First-principles data

aminated monoclinic HfO2(001), with 3.8 bridging NH2 and 3.8 bridging OH per nm², surface Hf atom (bonded to 5 O and N, and to O of the adsorbate; 1.2 Å below the adsorbate-free surface's top heavy atom; one of 2 alike) beside reacted HCOOH (split into CHO2 (on Hf) and H (on N)), coverage 0.95 per nm² by PBEsol ΔSCF on r2SCAN+rVV10 geometries (remark: its lab check passed, but had no case like this; the surface is metastable, as it has a lower form; other products may be lower; less sure for a transition metal in a compound) → hafnium 4f7/2 core-electron binding energy shift (ΔCEBE) from the same level in the substrate -0.01 eV